Simulation summary

cyclo[CCH(O)CH<sub>2</sub>CH<sub>2</sub>CCHCHCH<sub>2</sub>]* + O* → cyclo[CCH(O)CH<sub>2</sub>CH<sub>2</sub>CCHCHCH]* + OH* on Rh(100) was studied in optB88-vdW//rev-vdW-DF2 (remark: the same calculation in rev-vdW-DF2 missed its lab check), where its activation barrier from the separately adsorbed reactants equals 1.12 eV.